Relaxed structures from a DFT study of interstitial Ag in Zn2SnO4 (P4122)

They can include metastable forms and reference structures, such as a clean host or a free molecule. Learned potentials proposed many of the starting structures, and made any amorphous part.

A periodic cell (AgO64Sn16Zn32, charge +3), relaxed in HSE06 with forces of up to 0.12 eV/Å left:
113
Lattice="6.133 6.133 -8.6148 6.133 -6.133 -8.6148 -6.133 6.133 -8.6148" pbc="T T T"
Zn 4.791 6.179 -23.654
O 6.085 4.604 -23.618
O 4.576 3.284 -21.664
O 4.573 6.101 -21.562
Sn 3.085 4.744 -21.54
Zn 6.145 4.761 -21.497
O 7.731 3.207 -21.384
O 2.941 4.539 -19.476
O 6.245 4.567 -19.388
O 2.964 1.54 -19.267
Sn 7.68 3.155 -19.332
O 2.912 7.696 -19.255
O 9.124 1.623 -19.247
O 6.358 1.556 -19.058
Zn 4.594 4.572 -18.332
O 1.517 0.068 -17.254
O 1.659 2.943 -17.301
O 7.989 3.145 -17.312
O 1.518 6.169 -17.264
O 1.574 9.041 -17.298
Zn 0.011 1.414 -17.19
Sn 3.017 1.394 -17.178
Sn 9.306 1.563 -17.186
Sn 3.016 7.505 -17.184
O 10.695 0.108 -17.144
O 7.733 0.204 -17.142
Ag 6.227 1.516 -17.076
O 4.645 2.828 -17.089
O 4.513 6.132 -17.146
Zn 1.546 4.582 -16.116
Zn 1.546 10.692 -16.147
Zn 4.693 -0.051 -15.052
O 3.244 1.534 -15.15
O 6.066 1.526 -15.098
O -0.031 1.618 -15.083
O 9.38 1.663 -15.128
Zn -1.374 6.148 -15.139
Zn 4.706 6.095 -15.06
O -0.105 7.72 -15.092
O 3.16 7.689 -15.127
Sn -1.414 9.271 -15.104
O 3.201 -1.58 -14.979
O 9.339 -1.532 -14.98
Sn -1.386 3.111 -15.016
Sn 4.66 3.066 -14.99
O 6.062 4.524 -14.988
O 3.187 4.518 -14.946
O -0.054 4.631 -14.947
Zn 7.768 1.548 -13.955
Zn 1.515 7.703 -13.957
Zn 1.556 1.568 -13.929
O 4.567 -2.907 -12.989
O 4.536 -0.034 -12.974
O -1.549 3.246 -12.956
O 4.529 3.195 -12.966
Sn 3.059 -1.419 -12.913
Zn 6.078 -1.327 -12.902
O 7.682 -0.098 -12.879
Sn -3.087 4.638 -12.889
Sn 3.062 4.7 -12.881
Zn 0.037 4.755 -12.9
Zn 6.128 4.754 -12.891
O 4.561 6.057 -12.946
O 7.935 -3.106 -12.792
O 1.57 -0.055 -12.837
O 1.57 3.236 -12.768
O 7.702 3.18 -12.815
O 1.571 6.085 -12.797
O -1.642 6.119 -12.691
Zn -2.573 7.857 -12.577
Zn -1.561 1.563 -11.803
Zn 4.54 1.551 -11.785
O 6.222 -1.58 -10.856
O 2.988 -1.505 -10.864
Zn 7.515 -0.004 -10.751
O -3.234 4.504 -10.84
O 6.192 4.546 -10.811
O 2.917 4.592 -10.805
Zn -1.273 6.481 -10.776
O 6.231 -4.547 -10.694
Sn 7.582 -3.053 -10.735
Zn 1.401 0.055 -10.749
O 6.186 1.546 -10.7
O 0.053 1.623 -10.671
Sn 7.541 3.032 -10.742
Sn 1.412 3.116 -10.707
O 0.022 4.659 -10.745
Zn 1.622 6.168 -10.726
O 2.895 1.632 -10.635
Zn 4.607 -1.513 -9.681
Zn 4.591 4.614 -9.655
Zn -1.657 4.264 -9.637
O -1.727 6.079 -8.808
O 1.577 2.993 -8.66
O 1.563 0.131 -8.613
O 4.533 0.11 -8.562
Zn -0.05 1.329 -8.608
Zn 6.115 1.392 -8.602
Sn 3.049 1.496 -8.582
O 4.685 -3.144 -8.472
O -1.599 2.802 -8.46
O 4.543 2.958 -8.513
Zn 1.593 -1.465 -7.468
Zn 1.544 4.588 -7.461
O -0.142 1.533 -6.513
O 3.219 1.602 -6.476
Sn -1.487 3.033 -6.415
O -0.115 4.549 -6.396
O 3.271 -1.502 -6.303
Zn 1.432 1.491 -5.486
O 1.613 -0.053 -4.235
Zn -1.516 1.571 -3.223
Zn 1.325 -0.025 -2.106

A periodic cell (AgO64Sn16Zn32, charge +4, net moment 1 μB), relaxed in DD-RSH-CAM with forces of up to 0.18 eV/Å left:
113
Lattice="6.133 6.133 -8.6148 6.133 -6.133 -8.6148 -6.133 6.133 -8.6148" pbc="T T T"
O 6.066 4.599 -23.626
Zn 4.785 6.173 -23.648
O 4.558 3.284 -21.685
O 4.568 6.086 -21.564
Sn 3.086 4.737 -21.545
Zn 6.138 4.747 -21.509
O 7.731 3.199 -21.376
O 2.94 4.536 -19.491
Sn 7.661 3.133 -19.353
O 6.258 4.551 -19.388
O 2.996 1.536 -19.258
O 9.093 1.625 -19.214
O 2.927 7.719 -19.245
O 6.351 1.542 -19.055
Zn 4.595 4.628 -18.355
O 1.589 0.084 -17.251
O 1.673 2.949 -17.314
O 7.805 3.009 -17.263
O 1.534 6.197 -17.266
O 1.591 9.055 -17.305
O 10.7 0.106 -17.154
Zn 0.025 1.406 -17.192
Sn 3.037 1.438 -17.181
Sn 9.305 1.521 -17.18
Sn 3.021 7.531 -17.184
O 7.693 0.215 -17.149
Ag 6.213 1.508 -17.108
O 4.674 2.827 -17.089
O 4.512 6.168 -17.147
Zn 1.544 4.608 -16.119
Zn 1.548 10.698 -16.131
O 3.266 1.548 -15.164
O 6.064 1.538 -15.151
O -0.048 1.624 -15.108
O 9.374 1.649 -15.147
Zn -1.383 6.148 -15.148
Zn 4.683 6.111 -15.053
O -0.121 7.73 -15.107
O 3.16 7.705 -15.137
Sn -1.425 9.27 -15.109
O 5.994 -1.58 -14.987
O 9.331 -1.541 -14.975
Zn 4.679 -0.031 -14.967
Sn -1.408 3.103 -15.035
Sn 4.663 3.077 -14.992
O 6.04 4.53 -14.973
O -0.081 4.613 -14.97
O 3.206 -1.568 -14.949
O 3.194 4.511 -14.94
Zn 1.505 7.69 -13.975
Zn 7.781 1.541 -13.937
Zn 1.54 1.552 -13.929
O 4.546 -2.909 -12.981
O -1.554 3.249 -12.986
O 4.528 3.192 -12.98
Sn 3.054 -1.433 -12.892
Zn 6.075 -1.338 -12.88
O 4.525 -0.053 -12.931
O 7.688 -0.115 -12.877
Sn -3.081 4.637 -12.894
Zn 0.047 4.726 -12.929
Sn 3.067 4.691 -12.882
Zn 6.131 4.751 -12.876
O 4.555 6.042 -12.932
O 7.949 -3.119 -12.778
O 1.572 -0.077 -12.826
O 1.58 3.233 -12.761
O 7.726 3.187 -12.795
O 1.577 6.063 -12.81
O -1.648 6.115 -12.737
Zn -2.611 7.851 -12.619
Zn -1.552 1.56 -11.811
Zn 4.555 1.559 -11.762
O 2.959 -1.554 -10.838
O 6.243 -1.588 -10.846
O -3.182 4.522 -10.84
O 2.916 4.582 -10.816
O 6.233 4.55 -10.805
O 0.041 4.67 -10.759
Zn 1.622 6.151 -10.755
Zn -1.287 6.485 -10.848
O 6.256 -4.542 -10.675
Sn 7.598 -3.052 -10.738
Zn 7.529 0.006 -10.747
Zn 1.398 0.055 -10.741
O 0.063 1.639 -10.666
O 6.217 1.569 -10.696
Sn 7.574 3.044 -10.733
Sn 1.428 3.111 -10.71
O 2.89 1.63 -10.62
Zn 4.618 -1.499 -9.684
Zn -1.59 4.254 -9.659
Zn 4.608 4.594 -9.664
O -1.58 6.199 -8.796
O 1.575 2.984 -8.67
O 1.564 0.13 -8.606
O 4.529 0.125 -8.563
Zn -0.047 1.356 -8.597
Zn 6.118 1.409 -8.607
Sn 3.044 1.492 -8.577
O 4.602 -3.148 -8.476
O 4.525 2.951 -8.505
O -1.61 2.833 -8.439
Zn 1.564 -1.447 -7.439
Zn 1.523 4.549 -7.429
O -0.169 1.55 -6.51
O 3.209 1.61 -6.481
Sn -1.505 3.045 -6.403
O 3.252 -1.528 -6.307
Zn 1.407 1.484 -5.492
O 1.632 -0.056 -4.232
Zn -1.509 1.564 -3.21
Zn 1.357 -0.019 -2.104

A periodic cell (AgO64Sn16Zn32, charge +3, net moment 2 μB), relaxed in DD-RSH-CAM:
113
Lattice="6.133 6.133 -8.6148 6.133 -6.133 -8.6148 -6.133 6.133 -8.6148" pbc="T T T"
O 6.074 4.594 -23.622
Zn 4.788 6.17 -23.649
O 4.558 3.281 -21.684
O 4.57 6.083 -21.561
Sn 3.087 4.739 -21.539
Zn 6.139 4.744 -21.497
O 7.74 3.209 -21.393
O 2.93 4.538 -19.488
Sn 7.645 3.112 -19.359
O 6.247 4.547 -19.383
O 2.983 1.55 -19.264
O 6.387 1.53 -19.228
O 9.123 1.635 -19.225
O 2.924 7.726 -19.241
Zn 4.584 4.592 -18.312
O 1.604 0.096 -17.25
O 1.625 2.946 -17.315
O 7.789 2.961 -17.27
O 1.538 6.203 -17.26
O 1.593 9.062 -17.3
O 7.803 0.103 -17.212
Zn 0.033 1.416 -17.189
Sn 3.044 1.468 -17.177
Sn 9.301 1.493 -17.188
Sn 3.025 7.539 -17.181
O 10.735 0.108 -17.148
Ag 6.222 1.494 -17.129
O 4.544 2.922 -17.072
O 4.514 6.186 -17.147
Zn 1.548 4.602 -16.116
O 3.246 1.548 -15.153
O -0.054 1.623 -15.097
O 9.366 1.638 -15.142
Zn -1.386 6.141 -15.14
Zn 4.683 6.112 -15.054
O -0.12 7.724 -15.105
O 3.165 7.723 -15.136
Sn -1.419 9.267 -15.108
O 6.011 -1.572 -14.989
O 9.341 -1.547 -14.968
O 6.029 1.557 -15.018
Sn -1.418 3.097 -15.033
Sn 4.669 3.079 -15.003
O 6.044 4.546 -14.973
O -0.087 4.606 -14.972
O 3.219 -1.555 -14.947
Zn 4.706 0.004 -14.942
O 3.19 4.522 -14.931
Zn 1.509 7.688 -13.965
Zn 1.548 1.55 -13.935
Zn 7.732 1.546 -13.944
O 4.552 -2.904 -12.986
O -1.564 3.243 -12.984
O 4.524 3.208 -12.975
Sn 3.053 -1.43 -12.885
Zn 6.078 -1.338 -12.879
O 4.524 -0.061 -12.903
O 7.69 -0.117 -12.864
Sn -3.083 4.637 -12.893
Zn 0.047 4.716 -12.928
Sn 3.069 4.69 -12.885
Zn 6.127 4.751 -12.878
O 4.557 6.047 -12.935
O 7.945 -3.113 -12.782
O 1.57 -0.078 -12.824
O 1.581 3.224 -12.763
O 7.724 3.195 -12.785
O 1.58 6.049 -12.827
O -1.655 6.108 -12.751
Zn -2.61 7.85 -12.612
Zn -1.552 1.558 -11.807
Zn 4.557 1.571 -11.77
Zn -1.268 6.519 -10.861
O 2.95 -1.563 -10.834
O 6.235 -1.585 -10.841
O -3.187 4.527 -10.837
O 0.039 4.646 -10.772
O 2.925 4.562 -10.824
O 6.233 4.557 -10.798
O 6.255 -4.542 -10.686
Sn 7.59 -3.05 -10.738
Zn 1.392 0.035 -10.736
Zn 7.531 0.005 -10.743
O 0.066 1.627 -10.667
O 6.218 1.574 -10.691
Sn 1.427 3.102 -10.716
Sn 7.572 3.053 -10.727
Zn 1.624 6.147 -10.747
O 2.893 1.623 -10.619
Zn 4.605 -1.516 -9.68
Zn 4.605 4.602 -9.66
Zn -1.589 4.304 -9.64
O -1.561 6.24 -8.815
O 1.574 2.961 -8.673
O 1.567 0.118 -8.605
O 4.532 0.117 -8.561
Zn -0.043 1.356 -8.598
Zn 6.118 1.405 -8.605
Sn 3.046 1.478 -8.577
O 4.591 -3.155 -8.468
O 4.523 2.947 -8.503
O -1.611 2.853 -8.441
Zn 1.555 -1.487 -7.464
Zn -4.574 4.584 -7.513
Zn 1.541 4.564 -7.457
O -0.167 1.559 -6.513
O 3.213 1.607 -6.482
Sn -1.493 3.061 -6.406
O 3.24 -1.538 -6.309
Zn 1.41 1.481 -5.492
O 1.631 -0.056 -4.232
Zn -1.511 1.564 -3.211
Zn 1.365 -0.012 -2.096

A periodic cell (AgO64Sn16Zn32, charge +2, net moment 1 μB), relaxed in DD-RSH-CAM with forces of up to 0.10 eV/Å left:
113
Lattice="6.133 6.133 -8.6148 6.133 -6.133 -8.6148 -6.133 6.133 -8.6148" pbc="T T T"
Zn 4.699 6.115 -23.705
O 4.505 3.189 -21.651
Zn 6.134 4.754 -21.604
O 4.53 6.043 -21.601
O 7.727 3.18 -21.496
Zn 4.573 7.669 -20.453
Sn 7.563 3.022 -19.454
O 2.94 4.533 -19.493
O 6.255 4.547 -19.537
O 2.939 1.581 -19.266
O 6.199 1.565 -19.345
O 9.066 1.605 -19.293
O 2.923 7.753 -19.28
Zn 4.706 4.558 -18.463
O 7.697 2.93 -17.383
O 1.746 3.029 -17.351
O 7.696 0.077 -17.307
O 1.654 6.253 -17.312
O 1.582 9.08 -17.319
O 1.578 0.13 -17.247
O 4.576 0.106 -17.19
O 10.641 0.085 -17.182
Sn 3.097 1.446 -17.213
Zn 6.148 1.394 -17.242
Sn 9.158 1.445 -17.246
O 4.43 6.107 -17.179
Sn 3.09 7.663 -17.243
O 4.492 3.03 -17.094
Ag 0.161 4.597 -16.939
Zn 2.768 4.701 -16.723
Zn 7.659 4.566 -16.154
O -0.142 1.597 -15.154
O 3.234 1.599 -15.173
O 9.269 1.555 -15.185
O 3.221 7.729 -15.196
Zn 4.745 -0.013 -15.093
O 6.064 1.55 -15.136
O -0.125 7.692 -15.15
Sn -1.471 9.194 -15.079
O -0.117 10.684 -15.054
Sn -1.576 3.01 -15.001
Sn 4.748 3.038 -15.01
O 6.08 4.541 -14.981
O -0.266 4.555 -14.963
Zn 4.793 6.136 -14.991
Zn -1.52 6.177 -14.982
O 3.34 4.55 -14.916
Zn 7.659 1.541 -13.966
Zn 1.53 1.585 -14.044
Zn 1.538 7.64 -14.037
O 4.561 -2.911 -13.023
Sn 3.04 -1.447 -12.996
Zn 6.129 -1.407 -12.984
O 4.566 -0.121 -12.954
O -1.64 3.19 -12.981
O 4.543 3.189 -12.979
Sn 9.191 -1.452 -12.936
O 1.572 -0.077 -12.946
Zn -0.018 4.732 -12.889
Sn 3.06 4.678 -12.897
Zn 6.121 4.742 -12.874
O -1.61 6.027 -12.937
O 1.567 6.027 -12.877
O 4.551 6.044 -12.924
O 7.673 -2.91 -12.81
O 7.681 -0.113 -12.847
O 1.577 3.204 -12.824
O 7.696 3.195 -12.789
Zn -1.562 7.671 -11.851
Zn 4.572 1.531 -11.831
O 2.835 -1.586 -10.963
O 2.905 4.523 -10.861
Sn 7.616 -3.099 -10.79
Zn 1.393 0.014 -10.831
Zn 7.557 0.057 -10.815
Sn 1.431 3.046 -10.774
Sn 7.557 3.082 -10.754
O -3.228 4.548 -10.839
O 0.077 4.535 -10.82
O 6.207 4.567 -10.777
Zn 1.38 6.109 -10.774
O 6.221 -4.531 -10.657
O 0.069 1.552 -10.707
O 2.912 1.566 -10.668
O 6.213 1.578 -10.687
O 6.248 -1.582 -10.545
Zn 4.306 -1.547 -9.81
Zn -1.545 4.596 -9.701
Zn 4.547 4.575 -9.693
O 1.563 0.062 -8.684
O 1.58 2.91 -8.726
Zn 6.087 -4.815 -8.599
O 4.535 0.056 -8.588
Zn 0.001 1.364 -8.618
Sn 3.034 1.436 -8.62
Zn 6.107 1.49 -8.613
O 4.474 -3.167 -8.484
O -1.55 2.917 -8.523
O 4.509 2.911 -8.512
Zn 1.542 4.574 -7.57
Zn -4.597 4.603 -7.536
O 3.179 1.574 -6.567
O -0.086 1.559 -6.528
Sn -1.435 3.055 -6.462
O -2.911 4.535 -6.404
O -0.088 4.544 -6.436
O 3.178 4.524 -6.362
O 3.126 -1.614 -6.314
Zn 1.534 1.528 -5.377
Sn 3.027 -1.45 -4.27
O 1.558 -0.072 -4.214
Zn -1.543 1.553 -3.217
Zn 1.391 -0.003 -2.119

A periodic cell (AgO64Sn16Zn32, charge +1), relaxed in DD-RSH-CAM:
113
Lattice="6.133 6.133 -8.6148 6.133 -6.133 -8.6148 -6.133 6.133 -8.6148" pbc="T T T"
Zn 4.723 6.129 -23.771
O 6.014 4.577 -23.623
O 4.52 3.224 -21.642
Zn 6.193 4.7 -21.593
O 7.736 3.166 -21.433
O 4.542 6.027 -21.267
O 2.82 4.601 -19.55
O 6.341 4.6 -19.522
Sn 7.575 3.041 -19.375
O 6.218 1.561 -19.34
O 9.046 1.568 -19.275
O 2.921 7.78 -19.288
O 2.912 1.586 -19.237
Zn 4.855 5.749 -19.244
Ag 3.719 4.429 -17.481
O 4.591 6.43 -17.371
O 1.517 0.06 -17.26
O 7.701 0.075 -17.274
O 1.596 2.912 -17.306
O 7.724 2.925 -17.331
O 1.601 6.241 -17.263
O 1.552 9.094 -17.337
O 10.664 0.094 -17.203
Sn 3.042 1.339 -17.174
Zn 6.114 1.303 -17.211
Sn 9.175 1.449 -17.23
Sn 3.033 7.678 -17.226
O 4.518 -0.028 -17.137
O 4.619 2.6 -16.977
Zn 7.622 4.582 -16.172
Zn 1.457 4.596 -16.098
Zn 1.538 10.713 -16.126
O 9.342 1.571 -15.167
O 3.214 7.684 -15.184
O 3.162 1.515 -15.114
O -0.144 1.575 -15.091
Sn -1.49 3.084 -15.095
Zn -1.431 6.156 -15.07
O -0.097 7.725 -15.127
Sn -1.461 9.201 -15.067
O 9.357 -1.538 -14.97
Zn 4.739 -0.053 -15.049
O 6.056 1.495 -15.029
Sn 4.69 2.954 -14.986
O 3.193 4.489 -14.96
O 5.98 4.525 -15.034
O -0.142 4.573 -15.019
Zn 4.724 6.129 -15.016
Zn 1.52 1.525 -13.985
Zn 7.688 1.541 -13.975
Zn 1.545 7.662 -13.995
O -1.618 3.293 -13.06
O 4.54 -2.966 -13.019
O 4.52 3.178 -12.975
O 4.521 6.021 -12.955
O -1.621 6.084 -12.977
Sn 3.076 -1.488 -12.915
Sn 9.156 -1.457 -12.945
Zn 6.124 -1.419 -12.904
O 1.608 -0.112 -12.886
O 4.554 -0.129 -12.943
O 7.691 -0.094 -12.889
Sn 3.038 4.657 -12.914
Zn 6.102 4.734 -12.918
Zn -0.038 4.78 -12.917
O 1.561 6.024 -12.884
O 7.709 -2.953 -12.818
O 1.564 3.187 -12.818
O 7.712 3.219 -12.827
Zn -1.605 1.79 -11.901
Zn 4.582 1.51 -11.835
Zn -1.572 7.708 -11.813
Zn 4.566 7.663 -11.83
O 2.953 -1.63 -10.868
O 2.894 4.525 -10.869
O -3.235 4.555 -10.892
Sn 7.563 -3.086 -10.76
O 6.202 -1.6 -10.8
Zn 1.56 -0.006 -10.786
Zn 7.484 -0.004 -10.782
O 0.049 1.538 -10.762
Sn 1.42 3.051 -10.784
Sn 7.549 3.086 -10.785
O 0.061 4.53 -10.832
O 6.19 4.558 -10.825
Zn 1.386 6.118 -10.774
O 6.204 -4.563 -10.705
O 2.917 1.59 -10.659
O 6.216 1.577 -10.709
Zn 4.577 -1.555 -9.682
Zn -1.577 4.568 -9.707
Zn 4.555 4.583 -9.703
O 1.577 0.105 -8.669
O 1.571 2.929 -8.729
Zn 6.107 -4.726 -8.615
O 4.548 0.099 -8.562
Zn 6.122 1.396 -8.612
Zn 0.052 1.48 -8.564
Sn 3.065 1.457 -8.606
O 4.528 -3.211 -8.51
O 4.519 2.944 -8.499
O -1.611 2.977 -8.486
Zn 1.528 4.589 -7.533
O 3.181 1.62 -6.562
O -0.109 1.551 -6.505
O 3.159 -1.581 -6.373
Sn -1.454 3.053 -6.445
O -0.077 4.513 -6.386
O -2.947 4.495 -6.34
Zn 1.527 1.554 -5.378
Sn 3.018 -1.397 -4.328
O 1.524 -0.073 -4.261
Zn 1.363 -0.001 -2.148

A periodic cell (AgO64Sn16Zn32, charge -1), relaxed in DD-RSH-CAM:
113
Lattice="6.133 6.133 -8.6148 6.133 -6.133 -8.6148 -6.133 6.133 -8.6148" pbc="T T T"
Zn 4.778 6.129 -23.683
O 4.564 3.179 -21.633
O 4.577 6.015 -21.575
Sn 3.098 4.645 -21.505
Zn 6.165 4.72 -21.534
O 7.747 3.19 -21.437
Zn 4.605 7.658 -20.46
O 2.948 4.505 -19.46
O 6.258 1.547 -19.36
Sn 7.605 3.042 -19.385
O 6.254 4.536 -19.447
O 2.895 1.586 -19.268
O 9.091 1.587 -19.27
O 2.942 7.751 -19.3
Zn 4.644 4.518 -18.302
O 1.02 3.254 -17.401
O 1.501 6.379 -17.408
O 1.601 9.1 -17.356
Sn 3.22 1.177 -17.277
Zn 6.228 1.305 -17.268
O 7.76 2.905 -17.335
Sn 3.077 7.602 -17.258
O 10.738 0.108 -17.173
Sn 9.237 1.446 -17.225
Zn 0.038 1.467 -17.205
O 4.831 2.78 -17.188
O 4.533 6.202 -17.21
Ag 2.764 3.486 -16.231
Zn 1.015 5.111 -16.139
Zn 1.563 10.699 -16.137
O 9.382 1.544 -15.161
O 3.161 7.809 -15.226
O 3.35 1.357 -15.136
O 6.237 1.42 -15.088
O -0.069 1.6 -15.094
Zn 4.675 6.096 -15.094
O -0.099 7.689 -15.13
Sn -1.441 9.195 -15.065
O 9.355 -1.612 -14.954
Zn 4.814 -0.09 -15.048
Sn 4.971 2.908 -15.034
Sn -1.474 3.052 -15.041
O 6.096 4.57 -15.005
Zn -1.543 6.185 -15.011
O -0.074 10.67 -15.017
O -0.256 4.629 -14.882
O 2.875 5.123 -14.908
Zn 1.624 1.512 -14.022
Zn 1.562 7.654 -13.986
Zn 7.817 1.505 -13.932
O 4.546 -2.955 -13.044
O 4.584 -0.119 -12.96
O -1.628 3.185 -12.999
O 4.541 3.234 -13.048
Sn 3.033 4.727 -12.959
Sn 3.092 -1.469 -12.926
Zn 6.16 -1.428 -12.946
O 1.604 -0.111 -12.873
O 7.763 -0.121 -12.853
Zn -0.035 4.785 -12.859
Zn 6.105 4.78 -12.903
O -1.635 6.061 -12.923
O 4.553 6.056 -12.948
O 7.743 -2.949 -12.804
O 1.625 3.188 -12.847
O 7.723 3.192 -12.818
O 1.528 6.083 -12.773
Zn 4.577 1.549 -11.888
Zn -1.55 7.688 -11.808
O 2.947 -1.61 -10.876
O 6.18 -1.528 -10.925
O -3.198 4.538 -10.868
O 2.949 4.522 -10.892
Zn 1.422 -0.025 -10.781
Zn 7.484 0.029 -10.825
O 6.202 1.628 -10.765
Sn 1.486 3.036 -10.802
Sn 7.586 3.086 -10.779
O 0.119 4.505 -10.835
O 6.219 4.563 -10.825
Zn 1.435 6.108 -10.754
O 6.205 -4.554 -10.746
Sn 7.534 -3.035 -10.74
O 0.116 1.556 -10.732
O 2.954 1.57 -10.675
Zn -1.509 4.452 -9.757
Zn 4.613 -1.563 -9.703
Zn 4.587 4.619 -9.707
O 1.593 0.075 -8.678
Zn 6.079 1.534 -8.676
O 1.612 2.911 -8.74
O -4.572 6.18 -8.682
O 1.655 6.174 -8.677
O 4.573 0.096 -8.558
Zn 0.003 1.356 -8.627
Sn 3.069 1.44 -8.627
O -1.432 6.032 -8.599
O 4.467 -3.163 -8.463
O -1.549 2.883 -8.532
O 4.535 2.945 -8.507
Zn 1.57 -1.565 -7.561
Zn 1.587 4.548 -7.54
O 3.185 1.597 -6.568
O -0.109 1.53 -6.519
Sn -1.445 3.034 -6.471
O -2.902 4.518 -6.364
O -0.042 4.481 -6.407
O 3.161 -1.604 -6.332
Zn 1.514 1.542 -5.366
Sn 3.041 -1.456 -4.294
O 1.565 -0.089 -4.247
Zn -1.551 1.551 -3.235
Zn 1.347 0.027 -2.17

A periodic cell (AgO64Sn16Zn32, net moment 1 μB), relaxed in DD-RSH-CAM with forces of up to 0.14 eV/Å left:
113
Lattice="6.133 6.133 -8.6148 6.133 -6.133 -8.6148 -6.133 6.133 -8.6148" pbc="T T T"
Zn 4.723 6.13 -23.761
O 6.017 4.578 -23.624
O 4.52 3.224 -21.641
Zn 6.191 4.703 -21.594
O 7.73 3.166 -21.434
O 4.54 6.027 -21.281
O 2.822 4.605 -19.552
O 6.336 4.6 -19.522
Sn 7.571 3.043 -19.377
O 6.215 1.562 -19.34
O 9.045 1.567 -19.273
O 2.919 7.777 -19.286
O 2.912 1.582 -19.237
Zn 4.85 5.756 -19.243
Ag 3.71 4.42 -17.483
O 4.596 6.429 -17.351
O 1.516 0.057 -17.262
O 7.703 0.071 -17.277
O 1.589 2.907 -17.306
O 7.723 2.925 -17.332
O 1.596 6.24 -17.265
O 1.549 9.097 -17.336
O 10.665 0.089 -17.199
Sn 3.042 1.338 -17.176
Zn 6.117 1.297 -17.21
Sn 9.178 1.446 -17.227
Sn 3.029 7.677 -17.224
O 4.518 -0.032 -17.137
O 4.626 2.598 -16.98
Zn 7.625 4.582 -16.171
Zn 1.46 4.596 -16.099
Zn 1.54 10.712 -16.124
O 9.343 1.572 -15.163
O 3.214 7.685 -15.181
O 3.164 1.513 -15.115
O -0.142 1.577 -15.091
Sn -1.489 3.087 -15.094
Zn -1.428 6.156 -15.069
O -0.094 7.722 -15.129
Sn -1.457 9.199 -15.068
O 9.357 -1.541 -14.976
Zn 4.74 -0.052 -15.049
O 6.06 1.495 -15.032
Sn 4.692 2.956 -14.985
O 3.193 4.49 -14.96
O 5.987 4.523 -15.033
O -0.137 4.576 -15.018
Zn 4.726 6.124 -15.025
Zn 1.521 1.527 -13.986
Zn 7.689 1.544 -13.974
Zn 1.545 7.664 -13.998
O -1.614 3.291 -13.057
O 4.54 -2.964 -13.014
O 4.521 3.177 -12.973
O 4.522 6.027 -12.958
O -1.619 6.088 -12.978
Sn 3.072 -1.488 -12.91
Sn 9.152 -1.457 -12.949
Zn 6.125 -1.418 -12.902
O 1.605 -0.108 -12.885
O 4.554 -0.129 -12.946
O 7.687 -0.091 -12.887
Sn 3.041 4.66 -12.916
Zn 6.101 4.736 -12.92
Zn -0.038 4.782 -12.918
O 1.561 6.028 -12.882
O 7.705 -2.955 -12.82
O 1.562 3.189 -12.821
O 7.712 3.222 -12.829
Zn -1.606 1.786 -11.898
Zn 4.581 1.509 -11.834
Zn -1.574 7.71 -11.814
Zn 4.565 7.664 -11.828
O 2.949 -1.628 -10.863
O 2.894 4.528 -10.87
O -3.235 4.556 -10.893
Sn 7.564 -3.085 -10.762
O 6.2 -1.6 -10.801
Zn 1.555 -0.004 -10.785
Zn 7.484 -0.003 -10.781
O 0.049 1.538 -10.759
Sn 1.419 3.05 -10.783
Sn 7.547 3.084 -10.784
O 0.059 4.532 -10.835
O 6.188 4.56 -10.828
Zn 1.383 6.12 -10.776
O 6.201 -4.564 -10.703
O 2.918 1.589 -10.662
O 6.213 1.575 -10.709
Zn 4.576 -1.553 -9.682
Zn -1.578 4.565 -9.709
Zn 4.555 4.582 -9.705
O 1.577 0.101 -8.671
O 1.572 2.932 -8.726
Zn 6.106 -4.729 -8.611
O 4.549 0.096 -8.559
Zn 6.121 1.397 -8.613
Zn 0.056 1.482 -8.565
Sn 3.065 1.456 -8.608
O 4.529 -3.209 -8.512
O 4.522 2.943 -8.503
O -1.61 2.977 -8.486
Zn 1.529 4.588 -7.531
O 3.182 1.616 -6.563
O -0.107 1.549 -6.505
O 3.16 -1.578 -6.375
Sn -1.453 3.051 -6.442
O -0.078 4.515 -6.383
O -2.946 4.498 -6.337
Zn 1.528 1.554 -5.381
Sn 3.021 -1.395 -4.33
O 1.524 -0.071 -4.258
Zn 1.362 -0.001 -2.148
